According to ωB97X-D3(BJ), an intermediate in the gas-phase formation of HfClF3 and SnCl3F from HfF4 and SnCl4 via ligand exchange (singlet, with both the old and the new bonds) has a Hf-F distance (bond that the reaction breaks) of 1.99 Å, a Hf-F Mayer bond order (bond that the reaction breaks) of 0.67, a Sn-Cl distance (bond that the reaction breaks) of 2.36 Å, a Sn-Cl Mayer bond order (bond that the reaction breaks) of 0.79, a Hf-Cl distance (bond that the reaction forms) of 2.75 Å and a Hf-Cl Mayer bond order (bond that the reaction forms) of 0.31.

According to ωB97X-D3(BJ), the gas-phase protolysis Hf(NH2)3F + NH3 → Hf(NH2)4 + HF has a Hf-F distance (reacting bond in the first reactant) of 1.94 Å, a Hf-F Mayer bond order (reacting bond in the first reactant) of 0.96, a Hirshfeld charge on the Hf in the first reactant of 0.84 e, a H-N distance (reacting bond in the second reactant) of 1.01 Å and a H-N Mayer bond order (reacting bond in the second reactant) of 1.00.

At the ωB97X-D3(BJ) level, the protonolysis reaction Hf(CH3O)3F(g) + CH3OH(g) → Hf(CH3O)4(g) + HF(g) shows a Hf-F distance (reacting bond in the first reactant) of 1.94 Å, a Hf-F Mayer bond order (reacting bond in the first reactant) of 0.91, a Hirshfeld charge on the Hf in the first reactant of 0.91 e, a H-O distance (reacting bond in the second reactant) of 0.96 Å and a H-O Mayer bond order (reacting bond in the second reactant) of 0.98.